With r2SCAN+rVV10, we obtain for a C atom (in C6H16HfN2; bonded to 3 H and C; one of 2 alike) of the adsorbed product of the step O-Hf(NEtMe)3* + H → O-Hf(NEtMe)2* + HNEtMe (earlier: Hf(NEtMe)4 binds at O-H and loses NEtMe as HNEtMe) on α-cristobalite SiO2(101) slab with single (Q3) silanols at a coverage of 4.9 nm⁻² (coverage 0.61 × 10¹⁴ cm⁻²) (remark: the product may have lower forms) a C–H bond length of 1.09 Å, a d_C-C of 1.53 Å and a height h above the top non-H atom of the adsorbate-free slab of 3.3 Å.